- α-cristobalite SiO2(101) with 4.9 single silanols per nm², C atom (in C4H10O2Sb; bonded to 3 H and C; one of 2 alike) of the adsorbed product of the step O-H* + Sb(OEt)3 → O-Sb(OEt)2* + EtOH, coverage 0.61 per nm²: HSE06 ΔSCF on r2SCAN+rVV10 geometries (remark: its lab check passed, but had no case like this; the product may have lower forms; less sure, as electrons probably drifted into a level that the hole pulls down) C 1s core-level binding energy (CLBE, from the surface's pre-adsorption vacuum level, aligned to one measured peak) 290.01 eV
- a-HfO2 functionalized with OH at 6.7 groups/nm², C atom (in C6H16HfN2; bonded to 3 H and C; one of 2 alike) of the adsorbed product of the step O-H* + O-Hf(NEtMe)3* → (O)2Hf(NEtMe)2* + HNEtMe (earlier: Hf(NEtMe)4 binds at O-H and loses NEtMe as HNEtMe), 0.84 nm⁻² coverage: PBEsol ΔSCF on r2SCAN+rVV10 geometries (remark: its lab check passed, but had no case like this; one small patch, and a learned potential made the glass; the product may have lower forms) C 1s core-level binding energy (CLBE, from the surface's pre-adsorption vacuum level, aligned to one measured peak) 289.26 eV